First-principles data

Task: estimate the GGA-PBEsol result for MnB<sub>4</sub> [Pnnm, orthorhombic] ([001] axis strained uniaxially by +0.75%).
Answer: d<sub>max</sub> from Mn to its first coordination shell 2.230 Å and mean transverse normal strain -0.121 %

Task: estimate the GGA-PBEsol result for PbCu<sub>3</sub>S<sub>2</sub>Se<sub>2</sub> [Fmm2, orthorhombic].
Answer: cell volume per atom 21 Å³ per atom

Q: What does HSE give for Au5Pt [P-62m]?
A: The ΔH<sub>f</sub> is 0.0 eV/atom.

Q: What does TASK give for C15 TiCo<sub>2</sub>?
A: The DOS within ~0.2 eV of E<sub>F</sub> is 1.318 states/eV per atom.